Calculated properties

When Ag<sub>2</sub>AuVS<sub>4</sub> (I-42m) is calculated with r²SCAN, the density of states N(E) averaged over approximately E<sub>F</sub> ± 0.4 eV is 0.212 states/eV per atom.